Within rev-vdW-DF2, CuO₄Sn₃ (P4mm, #99) is found to have an E_form of -1.21 eV atom⁻¹. Mo₄Ta₃Ti (Cmm2, #35) was studied in LDA, where its density of electronic states g(E) within roughly 0.2 eV on either side of the Fermi level equals 0.940 states/eV per atom. CSi₃ (P4̄m2, #115) (external pressure of 6 GPa) was studied in PBE, where its atomic volume equals 14.2 Å³ per atom. WTiO4 (Cmmm) (+1% biaxial strain in the (010) plane) was studied in r2SCAN, where its density of electronic states g(E) within roughly 0.2 eV on either side of the Fermi level equals 0.646 states/eV per atom. ScMg2 (I41/amd) was studied in LDA, where its density of electronic states g(E) within roughly 0.4 eV on either side of the Fermi level equals 0.842 states/eV per atom. C₂SiZr (P3m1, #156) was studied in PET-OMat-S (machine-learned potential) (remark: without LO-TO splitting), where its highest phonon wavenumber at q = 0 (without LO–TO splitting) equals 831 cm⁻¹. Within Stillinger-Weber (force field), Hg4Te3Se (P-43m) is found to have a GH of 15.23 GPa, a Hill Young's modulus EH of 41.01 GPa, a C11 of 59.57 GPa, a C12 of 36.83 GPa, a C44 of 18.53 GPa and a VRH Poisson's ratio of 0.346. RuGe (P63/mmc) (started as NiAs type) was studied in SCAN (remark: doubtful: it includes the strain energy of another functional's geometry), where its ΔE relative to P213 equals 143.0 meV/atom.